{"formula": "AlInMgF6", "sg": "P312, trigonal", "xc": "r²SCAN", "mean atoms-in-molecules (AIM) charge on Mg [e]": 1.79, "mean atoms-in-molecules (AIM) charge on In [e]": 0.98, "mean atoms-in-molecules (AIM) charge on Al [e]": 2.63, "mean atoms-in-molecules (AIM) charge on F [e]": -0.90}